ScCo2Ga (Fm-3m) by r²SCAN → Fermi-level density of states 0.42 per eV per atom
SnBi₂ (C2/m, No. 12) by r²SCAN+rVV10 → Fermi-level density of states 0.50 per eV per atom
Ca₃Au₂Sn (P4/mmm, No. 123) by r²SCAN → Fermi-level density of states 0.44 per eV per atom
LaCdSnH (P4/nmm, No. 129) by r²SCAN → Fermi-level density of states 0.070 per eV per atom
Hf5TaFe4 (P4/mmm) by r²SCAN → Fermi-level density of states 0.51 per eV per atom
CaZn₃Al₂ (Cmcm, No. 63) by r²SCAN → Fermi-level density of states 0.22 per eV per atom
CaScHf₂N₄ (Imma, No. 74) by r²SCAN → Fermi-level density of states 0.15 per eV per atom
Sc₂Ni₃Si (P6₃/mmc, No. 194) by r²SCAN → Fermi-level density of states 0.45 per eV per atom